Calculated properties

Task: estimate the SCAN+rVV10 result for NbZrCN in P4/mmm.
Answer: formation energy -1.3 eV per atom

Q: What does DFT-PBEsol give for ScIrZn2 in I4/mmm?
A: The formation energy is -0.5 eV per atom.

Q: What does DFT-HSE06 give for CuAg2AsS4 in I-42m?
A: The formation energy is -0.2 eV per atom.

Q: What does PET-MAD-S 1.6 (machine-learned potential) give for TiHfSb in P4/nmm?
A: The formation energy is -0.6 eV per atom.

Task: estimate the DFT-PBEsol result for Cd2MgO3 in Immm.
Answer: formation energy -1.6 eV per atom

Task: estimate the r2SCAN+SOC result for Pd2Na in Fd-3m.
Answer: formation energy -0.2 eV per atom

Task: estimate the DFT-r2SCAN result for Rh3Ca2 in Immm.
Answer: formation energy -0.4 eV per atom

Task: estimate the DFT (LDA) result for AlZnPSe in R3m.
Answer: formation energy -0.6 eV per atom

Task: estimate the DFT (LDA) result for RbCsH4N2 in Pm.
Answer: formation energy -0.6 eV per atom

Q: What does DFT-PBEsol give for ZnHg3SeSTe2 in Amm2?
A: The formation energy is -0.2 eV per atom.

Task: estimate the DFT-PBEsol result for Ga5InP6 in P31m.
Answer: formation energy -0.4 eV per atom

Task: estimate the DFT-r2SCAN result for AgAuZr2 in P4mm.
Answer: formation energy -0.4 eV per atom

Task: estimate the DFT-r2SCAN result for RuRbKS2Cl4 in I-4m2.
Answer: formation energy -1.1 eV per atom

Q: What does PET-OMat-S (machine-learned potential) give for Hg3CdS4 in P-43m?
A: The formation energy is -0.3 eV per atom.

Task: estimate the BEEF-vdW result for Ta3VO10 in P1.
Answer: formation energy -2.7 eV per atom

Task: estimate the WC result for Sc2LaNO2 in P-3m1.
Answer: formation energy -2.7 eV per atom